First-principles data

Task: estimate the r2SCAN result for Y2Cu2Sn (P4/mbm).
Answer: interband ε_2 averaged over 800–2500 nm 32

Task: estimate the r2SCAN result for La3Pd7As4 (C2/m).
Answer: interband ε_2 averaged over 800–2500 nm 25

Task: estimate the r2SCAN result for ScMg2CBi (P4/mmm).
Answer: interband ε_2 averaged over 800–2500 nm 9.0

Q: What does r2SCAN give for CaSc4Zn5 (P4/mmm)?
A: The interband ε_2 averaged over 800–2500 nm is 18.

Q: What does r2SCAN give for C15b MgCu4Sn?
A: The interband ε_2 averaged over 800–2500 nm is 34.

Task: estimate the r2SCAN result for CaCuSi2 (P21/m).
Answer: interband ε_2 averaged over 800–2500 nm 21

Q: What does r2SCAN give for ZrIrPdGa (I-4m2)?
A: The interband ε_2 averaged over 800–2500 nm is 33.

Task: estimate the r2SCAN result for Hf6NbSn2 (P-62m).
Answer: interband ε_2 averaged over 800–2500 nm 44

Task: estimate the r2SCAN result for MgPd5 (C2/m).
Answer: interband ε_2 averaged over 800–2500 nm 41

Task: estimate the r2SCAN result for TbIr2B2 (Fddd).
Answer: interband ε_2 averaged over 800–2500 nm 18

Q: What does r2SCAN give for MoGeSi (P4/nmm)?
A: The interband ε_2 averaged over 800–2500 nm is 7.8.

Task: estimate the r2SCAN result for FePd4Cu (Cmmm).
Answer: interband ε_2 averaged over 800–2500 nm 40